* Ti₄CoCu₃ (I4mm), (100)-oriented surface, 8.6 Å thick film: DFT (PBEsol) surface energy 1.94 J/m^2